DFT results

## MoTaTi4Zr2Ge4 in I4mm, no. 107
HSE06 hybrid DFT results
formation energy: -0.58 eV/atom

## ZnCd5Se5Te in Pmm2, no. 25, neutral Cd monovacancy (VCd) (site 3 of 5), 24-atom supercell, elemental reference states
DFT-LDA results
formation energy: 2.48 eV

## NaSO2Br in P21/m, no. 11
DFT (PBEsol) results
remark: without LO-TO splitting
highest zone-center phonon frequency: 1178 cm-1

## Hf5ScAu8 in Amm2
r2SCAN meta-GGA results
energy of mixing from Sc3Au4 and Hf3Au4 in the I4/mmm structure: 29.00 meV/atom

## CaHgO2 in P63/mmc, (11-20) surface, 8.9 Å film
r²SCAN+D3(BJ)-ATM results
ionization energy: 4.81 eV

## Al2YbSi2(11-20) surface in P-3m1, no. 164, 16.5 Å thick
HSE06 hybrid DFT results
work function: 3.90 eV

## Ir2BaBAs in I4mm, no. 107
r²SCAN+SOC results
density of states within about 0.4 eV of the Fermi level: 0.324 states/eV per atom

## Rh2ScSi2(100) surface in I4/mmm, no. 139, 7.9 Å thick
r²SCAN+rVV10 results
work function: 4.55 eV

## Rb2SiH5F(100) surface in I4mm, no. 107, 11.4 Å thick
HSEsol results
calculated smallest direct gap: 3.541 eV

## Rh5MnSe8 in I-4m2, no. 119, Ir replacing Rh (IrRh) (4-fold site), 1 out of 10
r²SCAN-L results
remark: doubtful
density of states within about 0.4 eV of the Fermi level: 0.451 states/eV per atom
spin polarisation near the Fermi level: 8.89 %
net spin moment of the cell: 4.235 μB
largest spin moment on one atom: 3.601 μB

## SnPtRhSc in I-4m2, no. 119, Ag replacing Rh (AgRh), 1 out of 8
r2SCAN meta-GGA results
density of states within about 0.4 eV of the Fermi level: 0.478 states/eV per atom

## Hf2BiNaO6 in C2/m, no. 12, neutral antisite Na on the Hf sublattice (NaHf), 30-atom supercell
HSE06 hybrid DFT results
remark: doubtful
net spin moment of the cell: 0.000 μB
largest spin moment on one atom: 0.000 μB

## RuThSi3(100) surface in I4mm, no. 107, 8.4 Å thick
MS1 results
density of states within about 0.2 eV of the Fermi level: 0.507 states/eV per atom

## CrInCs2I6 in Fm-3m, no. 225
optPBE-vdW results
remark: not the ground state
calculated band gap: 0.80 eV

## B1 neodymium phosphide(001) surface, 5.8 Å thick
LDA+U+SOC results
calculated band gap: 0.00 eV

## BiCu2In2Sb in P-4m2, no. 115
PET-OMat-S (machine-learned potential) results
volume: 23.7 Å³/atom